| formula | case | functional | remark | result |
|---|---|---|---|---|
| the reaction MoO2(CH3)Br* + H* → MoO2Br* + CH4* on Mo(111) | - | harmonic transition-state theory on optB88-vdW//rev-vdW-DF2 | the same calculation in rev-vdW-DF2 missed its lab check on barriers | log10 of the forward rate constant in site⁻¹ s⁻¹ at 200 °C and unit coverages 4.1; log10 of the forward rate constant in site⁻¹ s⁻¹ at 300 °C and unit coverages 5.8; log10 of the forward rate constant in site⁻¹ s⁻¹ at 400 °C and unit coverages 7.0; log10 of the reverse rate constant in s⁻¹ at 300 °C, per site at unit coverages 4.3 |
| the reaction EtCpH* → (EtCp)* + H* on Ru(0001) | EtCpH: 1-ethylcyclopentadiene | harmonic transition-state theory on RPBE//rev-vdW-DF2 | - | log10 k_f(200 °C) in s⁻¹ 12.9; log10 k_f(300 °C) in s⁻¹ 13.1; log10 k_f(400 °C) in s⁻¹ 13.1; log10 of the reverse rate constant in s⁻¹ at 300 °C, per site at unit coverages 6.5; log10 of the reactive sticking coefficient at 300 °C -1.0 |